Q: What does rigid-ion Morse (force field) give for Li1 O6 Sc1 Sn2 (space group R3, No. 146) (+2.4% uniaxial strain along [0001])?
A: The lowest optical phonon at the zone centre (negative if imaginary) is 161.1 cm⁻¹.

Task: estimate the DFT-r2SCAN result for Fe1 Hf1 Ti2 (space group Immm, No. 71).
Answer: lowest optical phonon at the zone centre (negative if imaginary) 98.96 cm⁻¹